| formula | system | method | remark | ground-state IAO charge of N [e] |
|---|---|---|---|---|
| Si₃N₄/Al₀.₂₅Ga₀.₇₅N (polar faces) | N atom (bonded to 1 H at 1.02 Å and 3 Si at 1.79 to 1.91 Å; 3.4 Å from the defect's centre; 3.2 Å into the amorphous Si3N4 from the interface at the metal face (0001) of Al0.25Ga0.75N) at an N vacancy (charge 0; spin moment 1 μB; 3.4 Å into the amorphous Si3N4 from the interface at the metal face (0001) of Al0.25Ga0.75N) in a stack | DFT-HSE06 | one small model of the interface | -0.93 |
| SiO2 on Si3N4 | N atom (bonded to 3 Si at 1.70 to 1.71 Å; 2.3 Å into the amorphous Si3N4 from the interface) in a stack | DFT-HSE06 | one small model of the interface | -1.14 |